{"formula": "Pb5CdS6", "sg": "Cmm2, No. 35", "xc": "DFT-PBEsol", "remark": "doubtful: it includes the strain energy of another functional's geometry", "ΔH_f [eV atom⁻¹]": -0.49}